First-principles data

We ran HSE06 on As3GaIn6P4 [Cm] and found that its computed widest gap near the Fermi level is 0.982 eV and its computed gap between filled and empty levels is 0.982 eV. We ran LDA on V6CoPd [Pm-3] (remark: doubtful: it includes the strain energy of another functional's geometry) and found that its energy of mixing from V3Co and V3Pd in the Pm-3n structure is 15.04 meV/atom.